Computed values

With GAM, we obtain for a neutral O vacancy (3-fold site) in SrAlVO5 (space group C2/c) (32-atom cell) a theoretical gap between filled and empty levels of 0.204 eV.
With LDA, we obtain for Ga₃AlN₂As₂(0 1 0) surface (space group Cm, No. 8) (8.9-Å-thick slab) (remark: doubtful: it includes the strain energy of another functional's geometry) a surface energy of 0.18 J/m².
With r²SCAN, we obtain for Ga₂V₂O₇(0 1 0) surface (space group C2/m, No. 12) (12.8-Å-thick slab) an electron affinity of 4.92 eV.
Calculations on a neutral Se vacancy (site 3 of 3) in Pb8S5Se3 (space group Pm) (32-atom cell) with WC yield a net spin moment of the cell of 0.000 μB and a largest spin moment on one atom of 0.000 μB.
Calculations on PtSeTe(0 1 0) surface (space group P2₁/m, No. 11) (9.8-Å-thick slab) with HSE12 (remark: doubtful: it includes the strain energy of another functional's geometry) yield a surface energy of 0.93 J/m².
With HSE06, we obtain for the (010) surface of Ta2VO6 (space group C2/m) (5.6 Å film) a theoretical band gap of 1.71 eV.
Calculations on a neutral Si vacancy (site 2 of 2) in MgZnSiO4 (space group Cm) (28-atom cell, from the pure elements) with r2SCAN+rVV10 (remark: doubtful: it includes the strain energy of another functional's geometry) yield a formation energy of 12.47 eV.
With GGA-PBEsol, we obtain for Ta₁₁TiAl₃C₉ (space group Cm, No. 8) (middle pair) a density of states within about 0.4 eV of the Fermi level of 0.273 states/eV per atom.
With r²SCAN, we obtain for Ta4Mo3 (space group R-3m) a lattice constant a of 4.560 Å and a lattice constant c of 19.70 Å.
Calculations on a neutral Cu vacancy defect in Rh₃Cu (space group I4/mmm, No. 139) (cell size N_atoms = 32) with GGA-PBEsol yield a density of states within about 0.4 eV of the Fermi level of 1.218 states/eV per atom.
Calculations on Na2PdCl6 (space group R-3) with rVV10 yield a lowest optical phonon at the zone centre (negative if imaginary) of 50.49 cm⁻¹.
Calculations on a Hf-for-La substitution (16-fold site) in La₃Ir₇Pt₂ (space group C2/m, No. 12) (sublattice concentration 1/9) with optB88-vdW yield a density of states within about 0.4 eV of the Fermi level of 0.782 states/eV per atom.